Compound	Space group	Case	Theory	Result
TiN	-	-	DFT (r2SCAN)	electronic density of states near the Fermi level (within about 0.2 eV) 0.409 states/eV per atom; mean magnitude of the group velocity on the Fermi surface 7.298 10⁵ m/s
C	No. 166	uniaxial ε_[11-20] = +1%, ε_⊥ = 0	rVV10	E_strained − E_unstrained 2.843 meV/atom; σ_uniaxial (tensile > 0) 9.955 GPa